DFT results

formula & space group & functional & G0W0 electron inelastic scattering length at 2 eV [nm] & G0W0 hole inelastic mean free path at 2 eV [nm] \\
\hline
Zn2AuAg & Fm-3m & G0W0@r²SCAN & 27.0 & 15.5 \\